Calculated properties

CaBiBO4 in C2/m | r2SCAN | lattice parameter a 10.58 angstrom | cell parameter along the b axis 5.075 angstrom | lattice parameter c 7.557 angstrom | ρ 5.688 g/cm³ | mean nearest-neighbour distance 1.715 angstrom | conventional-cell β 111.2 degrees
Na2LiAg3C6 in R32, +2.25% uniaxial strain along [11-20] | PBEsol+D3 | strain energy 0.331 meV per atom | stress along the uniaxial loading direction (positive for tension) 0.288 GPa